Calculations on rhombohedral As$_{2}$Po$_{3}$ [R$\bar{3}$m] with rev-vdW-DF2 yield an E$_{form}$ of 0.06 eV per atom. With RPA@r²SCAN, we obtain for galena (lead(II) sulfide) [Fm$\bar{3}$m] an E$_{form}$ of -0.71 eV per atom. In experiments on PbS (Fm-3m), the formation enthalpy is -0.52 eV/atom (galena, 298 K).